Simulation summary

formula; space group; system; method; remark; result
ordered MoSe₀.₅Te₁.₅; Pm, monoclinic; -; SCAN; doubtful: it includes the strain energy of another functional's geometry; formation enthalpy -0.33 eV atom⁻¹
WS₂ (tungsten disulfide); Pa3̄, cubic; at 3 GPa; vdW-DF; -; "electronic density of states near the Fermi level (within about 0.4 eV) 1.080 states/eV per atom; enthalpy difference with respect to the R3m structure 609.4 meV per atom"
ordered ZnS₀.₇₅Se₀.₂₅; P3m1, trigonal; -; PBEsol; -; "lattice parameter a 3.833 angstrom; c 25.12 angstrom; mass density 4.538 g/cm3; mean distance to the closest neighbouring atom 2.333 angstrom"
Y₃LaO₆; R3, rhombohedral; +1.2% biaxial strain in the (0001) plane; PBEsol; doubtful; mh* (harmonic average over directions) 1.944 mₑ